Calculated properties

Within r²SCAN+rVV10, Ga4TeSe2S in Cm is found to have a V/N of 25 Å^3/atom.
monoclinic Mo₂SnS₅Se in Cm was studied in r²SCAN+rVV10, where its V/N equals 21 Å^3/atom.
Within GGA-PBEsol, tetragonal InTlSeBr₆ in I-4 is found to have a V/N of 30 Å^3/atom.
Within MACE-MPA-0 (machine-learned potential), tetragonal CoZrGe₂ in P4/nmm is found to have a V/N of 16 Å^3/atom.